Sc3Co2Zn in P4/mmm, tetragonal by r2SCAN → net magnetic moment μ 0.11 μ_B/atom
Sr6AlFeO2 in Fm-3m, -1.5% uniaxial strain along [111] by r2SCAN (remark: doubtful; without LO-TO splitting) → highest-frequency Γ mode without LO–TO splitting 299 cm-1
A15 Ti3Pd by r2SCAN → minimum optical phonon frequency ω_min at the Γ point (imaginary modes negative) 135.7 cm-1
B2 RhAl in Pm-3m, cubic, -3% (110) biaxial strain by HSE03 → near-Fermi-level density of states (DOS, window half-width ≈ 0.2 eV) 0.195 states/eV per atom, ⟨vF⟩ 7.124 10⁵ m/s, strain energy 34.18 meV per atom, average of the two in-plane principal stresses (tension taken as positive) -14.91 GPa
LaYNiCu in Amm2, orthorhombic by r2SCAN → near-Fermi-level density of states (DOS, window half-width ≈ 0.2 eV) 0.808 states/eV per atom, Drude plasma energy ħω_p averaged over directions 3.675 eV, direction-averaged ρλ 14.28 10⁻¹⁶ Ω m²
Cs2Na2MgZnO4 in C2 by r2SCAN+D3(BJ)-ATM → formation energy per atom -1.75 eV/atom
ZrNbAs2 in P-6m2, hexagonal by HSE06 → near-Fermi-level density of states (DOS, window half-width ≈ 0.2 eV) 0.400 states/eV per atom
Ag4CuAl5 in P-6m2, hexagonal by HSE06 (remark: without LO-TO splitting) → highest-frequency Γ mode without LO–TO splitting 283 cm-1
GePb2Te3 in P-3m1 by vdW-DF3-opt1 → minimum optical phonon frequency ω_min at the Γ point (imaginary modes negative) -25.96 cm-1
HfCu4Au in F-43m, cubic by r2SCAN+rVV10 → mean atomic volume 13.5 Å³/atom
VIr2Zn in P4/mmm, tetragonal, at p = 2 GPa by PBEsol (remark: without LO-TO splitting) → highest-frequency Γ mode without LO–TO splitting 297 cm-1
Ti2IrNi3 in R-3m, rhombohedral by HISS → near-Fermi-level density of states (DOS, window half-width ≈ 0.2 eV) 0.657 states/eV per atom